Simulation summary

* IGZO in P2/m, No. 10, Zn_Ga defect, Ga and Zn ordered in rows, charge +1, spin 1, about Cs symmetry, nucleus: In with 6 O at 2.16 to 2.23 Å, 4.68 Å from the atom with the most spin: HSE (remark: the isotropic part lacks core polarization) principal ¹¹⁵In hyperfine coupling constant of smallest magnitude -10.3 MHz, indium-115 hyperfine tensor eigenvalue with the second-largest absolute value -10.8 MHz, ¹¹⁵In HFC tensor principal value of greatest magnitude -11.1 MHz
* amorphous SiO2 with 4.1×10¹⁴ OH/cm², bis(ethylbenzene)molybdenum adsorbed on a full inhibitor layer of bis(dimethylamino)dimethylsilane (bound by SiMe2(NMe2)2 + H* → SiC4H12N* + C2H7N; 2.1 per nm²), supercell area of 1.45 nm²: transition-state theory on r2SCAN+rVV10 (remark: not checked against measurements; one patch of a glass that a learned potential made; the slab has a lower form; with estimated vibrations) Arrhenius E_a for molecular desorption at 250 °C 0.62 eV, log10 of the pre-exponential for desorption of the adsorbed molecule without reaction, in s⁻¹, at 250 °C 18.4, log10 of the molecular desorption rate constant in s⁻¹ at 150 °C 11.0, log10 of the molecular desorption rate constant in s⁻¹ at 250 °C 12.5